DFT results

Formula	Space group	Theory	Absorption cross section per unit volume of a small sphere in water from 400 to 700 nm [μm²/μm³]	Absorption cross section per unit volume of a small sphere in water from 700 to 1350 nm [μm²/μm³]
La₄GePSe₂	P2/m	r²SCAN+rVV10	12	7.8